Computed values

r²SCAN gives AuAg4Mg5 (P4/mmm) a shear modulus of elasticity of 31.6 GPa, a Young's modulus of 83.0 GPa, a negative ratio of transverse to axial strain of 0.31, a density ρ of 6.96 g/cm^3, an incompressibility K of 74.7 GPa and a universal anisotropy index A^U of 2.8.